First-principles data

- As₂BiSb (space group No. 160): HSEsol density of states N(E) averaged over approximately EF ± 0.2 eV 0.102 states/eV per atom